Calculated properties

r²SCAN predicts that Fe4Ni15Ge in No. 123 has a shear modulus of 103 GPa and a Young's modulus of 266 GPa.
r²SCAN predicts that TaW2 in No. 139 has a shear modulus of 128 GPa and a Young's modulus of 334 GPa.
r²SCAN predicts that Nd3AlGe3 in No. 44 has a shear modulus of 54 GPa and a Young's modulus of 132 GPa.
r²SCAN gives La2Pd2In in P4/mbm a shear modulus of 27 GPa and a Young's modulus of 73 GPa.
r²SCAN predicts that Nb3GaC2 in No. 194 has a shear modulus of 140 GPa and a Young's modulus of 346 GPa.
r²SCAN gives T′-Sm2CuO4 a shear modulus of 70 GPa and a Young's modulus of 183 GPa.
r²SCAN gives Zr3Se4 in Cmmm a shear modulus of 42 GPa and a Young's modulus of 108 GPa.
r²SCAN gives ErCo2Si2 in No. 139 a shear modulus of 111 GPa and a Young's modulus of 271 GPa.
r²SCAN predicts that Mo3Zn2N in No. 213 has a shear modulus of 112 GPa and a Young's modulus of 292 GPa.
r²SCAN gives Y2CuAl3 in No. 166 a shear modulus of 58 GPa and a Young's modulus of 142 GPa.
r²SCAN predicts that pyrite-type GeO2 has a shear modulus of 171 GPa and a Young's modulus of 426 GPa. As measured, GeO2 (amorphous) has a Young's modulus of 43 GPa. As measured, GeO2 (amorphous, vitreous) has a shear modulus of 18.1 GPa (298 K).
r²SCAN gives Mg2Ge2As3P in C2 a shear modulus of 31 GPa and a Young's modulus of 79 GPa.